Simulation summary

L12 CuAu₃ (uniaxial [111] strain of -4.5%, laterally clamped) was studied in r²SCAN+D3(BJ), where its computed band gap equals 0.00 eV. When unstrained CuAu3 (ordered L1_2, Pm-3m) is measured, the band gap is 0 eV (metallic, no gap).

tetragonal InCu₂O₄ (I4₁/a, tetragonal) was studied in r2SCAN meta-GGA (remark: without LO-TO splitting), where its highest optical phonon frequency at Γ equals 659 1/cm.